ordered Hg<sub>0.75</sub>Cd<sub>0.25</sub>Se<sub>0.25</sub>S<sub>0.25</sub>Te<sub>0.5</sub> (Pm, monoclinic)
functional: Stillinger-Weber (force field)
volume per atom: 29.9 A^3/atom